Compound & Space group & Case & Theory & Remark & Result \\
\hline
MnPt5P & P4/mmm & Au substituting for Pt (11-fold site), 1 in 20 & DFT (PBEsol) & doubtful & net magnetic moment of the simulation cell (spin only) 18.13 Bohr magnetons \\
hexagonal Mg$_{3}$N$_{2}$ (magnesium nitride) & P6$_{3}$/mmc, hexagonal & carbon dopant on a nitrogen site (5-fold site), 1/28 substitution & DFT-LDA & - & net magnetic moment of the simulation cell (spin only) 1 Bohr magnetons; largest atomic spin magnetic moment 0.499 Bohr magnetons \\
BaYAgS2Se & Cmcm & As substituting for Se, 1 in 6 & M05 & doubtful & net magnetic moment of the simulation cell (spin only) 1 Bohr magnetons; largest atomic spin magnetic moment 0.257 Bohr magnetons \\
orthorhombic LiCNS & Pnma, orthorhombic & neutral lithium vacancy, cell size N$_{atoms}$ = 32 & r2SCAN meta-GGA & doubtful: the moment doesn't fit the electron count, so bands are partly filled on this k-mesh & net magnetic moment of the simulation cell (spin only) 0.513 Bohr magnetons; largest atomic spin magnetic moment 0.079 Bohr magnetons \\
cubic In$_{2}$Si$_{2}$O$_{7}$ (indium disilicate) & Fd-3m, cubic & chromium dopant on a silicon site, 1/8 substitution & r2SCAN+rVV10 & - & net magnetic moment of the simulation cell (spin only) 2 Bohr magnetons; largest atomic spin magnetic moment 1.787 Bohr magnetons \\
trigonal RbLiSnF$_{6}$ & P312, trigonal & neutral fluorine vacancy, cell size N$_{atoms}$ = 27 & N12 & - & net magnetic moment of the simulation cell (spin only) 1 Bohr magnetons; largest atomic spin magnetic moment 0.344 Bohr magnetons \\
palmierite-type Ba$_{3}$Nb$_{2}$O$_{8}$ & R-3m, rhombohedral & cesium dopant on a barium site (4-fold site), 1/6 substitution & r2SCAN meta-GGA & - & net magnetic moment of the simulation cell (spin only) 1 Bohr magnetons; largest atomic spin magnetic moment 0.119 Bohr magnetons \\
tetragonal AgAlSe$_{2}$ (silver aluminum selenide) & P-4m2, tetragonal & neutral silver-on-selenium antisite defect, cell size N$_{atoms}$ = 32 & r2SCAN meta-GGA & - & net magnetic moment of the simulation cell (spin only) 1 Bohr magnetons; largest atomic spin magnetic moment 0.117 Bohr magnetons \\